Simulation summary

SnSSe, free-standing 2D crystal
functional: PBE
computed smallest direct gap: 1.140 eV

carbon (C) (Fd3̄m)
functional: rVV10
ν (Hill average): 0.071
Vickers hardness (empirical model): 77.40 GPa
longitudinal sound speed in the polycrystalline material: 17.89 km/s
polycrystalline transverse sound velocity: 12.16 km/s
elastic Debye temperature θD: 2203 K
expt.: Poisson's ratio = 0.07 (diamond, indenter), Knoop hardness = 7000 kgf/mm² (diamond, 298 K), longitudinal speed of sound = 18 km/s (diamond, 293 K), transverse speed of sound = 12300 m/s (diamond), Debye temperature = 2230 K (diamond, limit as T approaches 0 K)

Pb₂TiSnO₆ (P4/mmm)
functional: PBE
remark: doubtful: it includes the strain energy of another functional's geometry
formation energy: -1.74 eV per atom

LuTaPtZn (P4mm)
functional: r2SCAN
mass density: 14.06 g cm⁻³
mean NN distance: 2.812 angstrom
a-axis length: 3.320 angstrom
c: 6.603 angstrom
avg. NN distance at the Lu site (14 neighbors): 3.130 angstrom

TiTa2NbCo8 (R3m), +1.6% uniaxial strain along [0001]
functional: MACE-MPA-0 (machine-learned potential)
atomic volume: 12.8 Å3/atom

Nb₂VN₃ (Immm), external pressure of 3 GPa
functional: WC
computed band-gap energy: 0.00 eV

orthorhombic nickel monosilicide (Pnma), [100], [010] shear strain component = +3.38%
functional: PBE
computed band-gap energy: 0.00 eV
expt.: unstrained NiSi (Pnma): band gap = 0 eV (metallic, no gap)

ordered Cd₀.₅Zn₀.₅S (P3m1)
functional: LDA
remark: doubtful: it includes the strain energy of another functional's geometry
relative energy E_rel (reference: R3m structure): 1.42 meV per atom